First-principles data

Hf(NEtMe)4 adsorbed on a free monolayer of WS2, coverage 0.72 × 10¹⁴ cm⁻², molecular state by ωB97M-V//r²SCAN+rVV10 (remark: not checked against measurements) => binding energy to the surface (negative if bound) -1.04 eV
bond scission in Mo(NH2)(CO)4* to give Mo(CO)4* and NH2* on a β-Mo2N(001) slab terminated by Mo and N atoms by harmonic transition-state theory on rev-vdW-DF2 (remark: this method missed its lab check on barriers; a bond is so stretched that an adsorbate may be little more than its pieces; a ligand is bound by another atom than usual) => log10 of the site-normalized backward rate constant in s⁻¹ at unit coverages, 300 °C 9.6
amorphous SiO2 with 4.1 OH per nm², band of the N-C stretch of CH3 bonded to N (mixed with the N-C stretch of CH2 bonded to C and N; C-C stretch of CH3 bonded to C; the 2nd highest in wavenumber of 3 such; 2 modes per cell) at the reacting site after the step O-H* + Hf(NEtMe)4 → O-Hf(NEtMe)3* + HNEtMe, 1.5 nm² cell by r²SCAN+rVV10 (remark: one small patch, and a learned potential made the glass; the product may have lower forms) => mean bond length ⟨r⟩ of the stretching bonds 1.459 Å, Cartesian spring constant between the bonded atoms along the internuclear axis 19.3 eV/Å², weight of the assigned motion in the band 36 %
H/Si(100)-(2×1) with H-Si-Si-H dimers, etch step (*Si)2(*SiH)CH + F2(g) → (*Si)(*SiH)CHF + *SiF (F2 breaking the C-Si back bond; C in place of the reacting Si atom), in-plane cell area of 1.18 nm² by RPBE//r²SCAN+rVV10 (remark: not checked against measurements) => product energy minus the sum of the isolated reactant energies -4.11 eV, reaction energy from separated reactants to product at the most favorable site found -4.32 eV
aqueous cleavage of the Si-Si bond of Si(OH)3-SiH2CH3 (a cluster model of carbon-doped silicon) by HF, 3 additional explicit H₂O, etchant at 1 mol L⁻¹, associative reaction path by DLPNO-CCSD(T)/CBS//B3LYP-D4 plus ωB97M-V/SMD solvation (remark: this method missed its lab check) => reactant-complex free energy at 25 °C, referenced to the free reactants 25.5 kJ/mol, ΔG of TS1 for Si-F bond formation at 25 °C with respect to the separate reactants 64.8 kJ/mol, free energy ΔG of the reaction intermediate referenced to infinitely separated reactants (adduct, 25 °C) 60.8 kJ/mol, ΔG(TS2) vs. separated reactants (Si–Si cleavage, 3 H transfers, 25 °C) 112.5 kJ/mol, ΔG_PC relative to isolated reactants (T = 25 °C) -118.2 kJ/mol
amorphous InGaZnO_x (In/Ga/Zn molar ratio 2/3/1), O atom (neighbours Ga at 1.90 Å (which has 3 O), Zn at 1.94 Å (4 O), In at 2.13 Å (5 O); 1.94 Å from the defect) at an O vacancy (charge 0; the missing O was bonded to 2 In, 1 Ga and 1 Zn; nearest metals Ga at 1.6 Å, In at 1.7 Å, Zn at 2.1 Å, In at 2.5 Å and In at 3.5 Å) by r²SCAN with half a core hole (remark: such values missed their lab check; a learned potential made the glass) => O K-edge XANES onset shift (same atom, with defect minus without) -0.45 eV, E_centroid(with defect) − E_centroid(without defect) for the same atom's O K-edge absorption -0.95 eV
Si3H8 on Si-precovered (11.8 nm⁻²), Si-terminated TaSi2(10-12), A = 1.53 nm² by rev-vdW-DF2 => net adsorbate charge (Bader partitioning of the electron density) -0.08 e, adsorption-induced work function change -0.04 eV, highest harmonic vibrational frequency of the adsorbate 2145 1/cm
Al-terminated D023-ZrAl3(110) slab with adsorbed atomic C, A = 1.47 nm² by optB88-vdW//rev-vdW-DF2 (remark: not checked against measurements; the surface itself rearranges; at best metastable in rev-vdW-DF2) => adsorbate formation energy averaged over the layer, 10.2 nm⁻², with chemical potentials set by CH4(g) and H2(g) 1.68 eV
N on O's site with added H near the interface of amorphous Al2O3 on amorphous InGaZn4O7, 6.4 Å into the amorphous InGaZn4O7 from interface 1 by HISS (remark: one site in one model; a nearby site is lower; a lower state of another sort isn't counted; includes a wider rearrangement of the stack; not checked against measurements) => energy gain on capture of a free H atom (positive if bound) without change of the charge state +5 4.05 eV, energy required to remove the H atom to a free atom, with the Fermi level at midgap of amorphous InGaZn4O7 4.05 eV
baddeleyite (zirconium oxide), C-on-O substitution neighboring an Y-on-Zr substitution, charge +2, at a 3-fold site of O, C1 symmetry, local vibrational mode: the highest of 2, mainly a stretch of O-C by r2SCAN => mode kinetic energy fraction on the defect C 0.61, mode kinetic energy fraction on O at 1.37 Å from the defect's C 0.34, mode kinetic energy fraction on O at 1.41 Å from the defect's C 0.03
fluorinated bixbyite In2O3(111), F areal density 3.4 × 10¹⁴ cm⁻², ligand transfer F* + SOCl2 → Cl* + SOFCl, which hands Cl to a top In atom (originally bonded to 3 O and 3 F), cell area 1.78 nm² by transition-state theory on HSE06-D3(BJ)//r²SCAN+rVV10 (remark: r2SCAN+rVV10 missed its lab check on barriers; a higher saddle may lie on the way; the barrier may be largely the molecule's release from another site; the products lie above the transition state; the reagent may bind far more strongly at the surface's O) => lg(k/s⁻¹) at 150 °C, reactant already adsorbed -3.7, lg(k/s⁻¹) at 250 °C, reactant already adsorbed -0.6, lg(k/s⁻¹) at 350 °C, reactant already adsorbed 1.5
clean InP(110) slab, etch step *InCl + HCl(g) → *InCl-Cl + H (on 1 P), where Cl is shared with In (HCl splitting its H-Cl bond; once the site has reacted with 1 HCl), cell area 1.47 nm² by ωB97M-V//r²SCAN+rVV10 (remark: not checked against measurements) => adsorption energy E_ads prior to reaction, with negative values for exothermic adsorption -0.67 eV